r2SCAN+SOC + Boltzmann transport gives hafnium nickel silicide (HfNi₂Si₂) in I4/mmm (remark: the same calculation in r2SCAN missed its lab check) a phonon-limited resistivity at 373 K (along a) of 20.2 μΩ cm, a phonon-limited resistivity at 373 K (along c) of 10.9 μΩ cm and a phonon-limited resistivity at 373 K (averaged over directions) of 15.8 μΩ cm.
r2SCAN+SOC + Boltzmann transport predicts that tungsten silicide (W₅Si₃) in I4/mcm (remark: the same calculation in r2SCAN missed its lab check; the mean free path is too short for Boltzmann transport to be reliable) has a phonon-limited resistivity at 373 K (along a) of 72.2 μΩ cm, a phonon-limited resistivity at 373 K (along c) of 99.0 μΩ cm and a phonon-limited resistivity at 373 K (averaged over directions) of 79.4 μΩ cm.
r2SCAN + Boltzmann transport predicts that tetragonal SnP (remark: this method missed its lab check) has a phonon-limited resistivity at 373 K (along a) of 7.80 μΩ cm, a phonon-limited resistivity at 373 K (along c) of 61.0 μΩ cm and a phonon-limited resistivity at 373 K (averaged over directions) of 11.0 μΩ cm.
r2SCAN+SOC + Boltzmann transport gives LuNi2Ge2 in I4/mmm (remark: the same calculation in r2SCAN missed its lab check) a phonon-limited resistivity at 373 K (along a) of 39.2 μΩ cm, a phonon-limited resistivity at 373 K (along c) of 20.3 μΩ cm and a phonon-limited resistivity at 373 K (averaged over directions) of 29.9 μΩ cm.
r2SCAN + Boltzmann transport predicts that hexagonal VSi₂ (remark: this method missed its lab check) has a phonon-limited resistivity at 373 K (along a) of 92.2 μΩ cm, a phonon-limited resistivity at 373 K (along c) of 43.9 μΩ cm and a phonon-limited resistivity at 373 K (averaged over directions) of 67.5 μΩ cm.
PBEsol + Boltzmann transport gives yttrium nickel boride (YNi₄B) in P6/mmm (remark: the same calculation in r2SCAN missed its lab check) a phonon-limited resistivity at 373 K (along a) of 37.2 μΩ cm, a phonon-limited resistivity at 373 K (along c) of 12.6 μΩ cm and a phonon-limited resistivity at 373 K (averaged over directions) of 22.5 μΩ cm.
r2SCAN+SOC + Boltzmann transport predicts that orthorhombic Ni₃Sb (a < b setting) (remark: the same calculation in r2SCAN missed its lab check) has a phonon-limited resistivity at 373 K (along a) of 11.7 μΩ cm, a phonon-limited resistivity at 373 K (along b) of 20.2 μΩ cm, a phonon-limited resistivity at 373 K (along c) of 15.3 μΩ cm and a phonon-limited resistivity at 373 K (averaged over directions) of 15.0 μΩ cm.
r2SCAN + Boltzmann transport gives intermetallic BaAg₅ in P6/mmm (remark: this method missed its lab check) a phonon-limited resistivity at 373 K (along a) of 45.8 μΩ cm, a phonon-limited resistivity at 373 K (along c) of 15.0 μΩ cm and a phonon-limited resistivity at 373 K (averaged over directions) of 27.2 μΩ cm.
RPBE + Boltzmann transport gives LiPd in P-6m2 (remark: the same calculation in r2SCAN missed its lab check) a phonon-limited resistivity at 373 K (along a) of 3.31 μΩ cm, a phonon-limited resistivity at 373 K (along c) of 11.9 μΩ cm and a phonon-limited resistivity at 373 K (averaged over directions) of 4.36 μΩ cm.
r2SCAN + Boltzmann transport gives SrNi2Ge in P63/mmc (remark: this method missed its lab check) a phonon-limited resistivity at 373 K (along a) of 10.0 μΩ cm, a phonon-limited resistivity at 373 K (along c) of 152 μΩ cm and a phonon-limited resistivity at 373 K (averaged over directions) of 14.5 μΩ cm.
RPBE + Boltzmann transport predicts that TiB in Pnma (remark: the same calculation in r2SCAN missed its lab check) has a phonon-limited resistivity at 373 K (along a) of 35.6 μΩ cm, a phonon-limited resistivity at 373 K (along b) of 14.1 μΩ cm, a phonon-limited resistivity at 373 K (along c) of 31.4 μΩ cm and a phonon-limited resistivity at 373 K (averaged over directions) of 22.9 μΩ cm.
r2SCAN+SOC + Boltzmann transport predicts that lutetium palladium silicide (LuPd₂Si₂) in I4/mmm (remark: the same calculation in r2SCAN missed its lab check) has a phonon-limited resistivity at 373 K (along a) of 29.4 μΩ cm, a phonon-limited resistivity at 373 K (along c) of 12.5 μΩ cm and a phonon-limited resistivity at 373 K (averaged over directions) of 20.2 μΩ cm.